Computed values

Crystal, Space group, System, Method, Remark, Isotropic ³³S hyperfine constant [MHz], ³³S axial hyperfine coupling constant b (where A∥ = a + 2b) [MHz]
4H-silicon carbide, -, "S-Be pair (S_{C}–Be_{Si}), 4H polytype, charge +1, spin 1/2, on the hexagonal site of Si and the quasi-cubic site of C, about C1 symmetry, nucleus: S with 1 Be at 2.09 Å and 3 Si at 2.17 to 2.19 Å, part of the defect, 3.08 Å from the atom with the most spin", DD-PBE0 on HSE06 geometries, the isotropic part lacks core polarization, 3.14, 3.02
alpha-quartz silica, -, "H-S pair (H_{i}–S_{O}), charge 0, spin 1/2, about C1 symmetry, nucleus: S with 2 Si at 2.08 to 2.09 Å and 1 H at 2.21 Å, part of the defect, 2.21 Å from the atom with the most spin", HSE, this charge is never the stable one; the isotropic part lacks core polarization, 26.4, 16.2
wurtzite ZnO, P63mc, "Cu on Zn's site next to S on O's site, charge 0, spin 1/2, about Cs symmetry, nucleus: S with 1 Cu at 2.22 Å and 3 Zn at 2.25 to 2.26 Å, part of the defect, 2.22 Å from the atom with the most spin", DD-PBE0 on HSE06 geometries, the isotropic part lacks core polarization, 35.6, 12.8